Simulation summary

Q: What does TASK give for an S atom substituted for the As of an As dangling bond backed by one As, one Ga and one In, near the interface of Al$_2$O$_3$ on As-terminated In$_{0.5}$Ga$_{0.5}$As(001) (1.3 Å into the In0.5Ga0.5As from interface 2, the lower As-terminated (001) face of In0.5Ga0.5As against Al2O3) (remark: one site in one model; a metastable level in HSE06; the same calculation in HSE06 missed its lab check)?
A: The Fermi level position above the In$_{0.5}$Ga$_{0.5}$As VBM where the stable charge state changes between 0 and -1 is 0.49 eV and the Fermi level position above the In$_{0.5}$Ga$_{0.5}$As VBM where the stable charge state changes between -1 and -2 is 0.43 eV.